Task: estimate the GGA-PBEsol result for NbMo5 [Cmmm, #65].
Answer: intrinsic resistivity at 300 K 5.5 μΩ·cm

Q: What does HSE give for NaLiCdO2 [C2/m] (+2.25% biaxial strain in the (001) plane, other dimensions held)?
A: The computed bandgap energy is 2.38 eV.

Q: What does PET-OMat-S (machine-learned potential) give for Cu5In [C2/m] (-3% biaxial strain in the (001) plane)?
A: The lowest q = 0 optical phonon frequency ν_opt (minus sign if imaginary) is 65.66 cm-1.

Task: estimate the rev-vdW-DF2 result for Ta2WMoP4 [Amm2, #38].
Answer: mean density of states in a window of roughly ±0.2 eV centred on E_F 0.376 states/eV per atom

Q: What does LDA (VWN) give for Ti4ZnInN2 [P-6m2]?
A: The computed bandgap energy is 0.00 eV.

Task: estimate the PET-OMat-S (machine-learned potential) result for VRh2Pt [Ama2, #40].
Answer: arithmetic mean of the Voigt and Reuss shear moduli 106.3 GPa, VRH-averaged elastic modulus E 277.9 GPa, isotropic Poisson ratio (VRH) 0.307, longitudinal wave speed c_L in a polycrystal 5.360 km/s, S-wave velocity of the polycrystalline material 2.826 km/s and θ_D from the mean sound velocity 389.5 K

Q: What does rVV10 give for TaWS2Te2 [P3m1, #156]?
A: The volume is 23.3 Å³ per atom.

Q: What does GGA-PBEsol give for Zr3Zn [Pmmm, #47]?
A: The intrinsic resistivity at 300 K is 45.5 μΩ·cm.